Computed values

r2SCAN predicts that Cs$_{3}$Co$_{2}$NbN$_{4}$ (space group P-1) has a maximum local moment m$_{max}$ of 1.51 Bohr magnetons, a μ_0M_s of 0.00 T and a ferromagnetic stabilization energy relative to the lowest competing magnetic order of -60.4 meV per magnetic atom.
r2SCAN gives Y$_{2}$Co$_{7}$ (space group R-3m) a maximum local moment m$_{max}$ of 1.88 Bohr magnetons, a μ_0M_s of 0.92 T, a magnitude of the spin polarisation P at the Fermi energy of 65 % and a ferromagnetic stabilization energy relative to the lowest competing magnetic order of 29 meV per magnetic atom. Measurements on Y2Co7 (phase not stated) find a saturation moment per atom of 0.822 μB.
r2SCAN gives TlCoRhO$_{4}$ (space group Pnma) a maximum local moment m$_{max}$ of 1.58 Bohr magnetons, a μ_0M_s of 0.00 T, a magnitude of the spin polarisation P at the Fermi energy of 0.00 % and a ferromagnetic stabilization energy relative to the lowest competing magnetic order of -55 meV per magnetic atom.
r2SCAN gives Mn$_{4}$CoPb$_{2}$ (space group I4/mcm) a maximum local moment m$_{max}$ of 3.76 Bohr magnetons, a μ_0M_s of 1.50 T, a magnitude of the spin polarisation P at the Fermi energy of 44 % and a ferromagnetic stabilization energy relative to the lowest competing magnetic order of 14 meV per magnetic atom.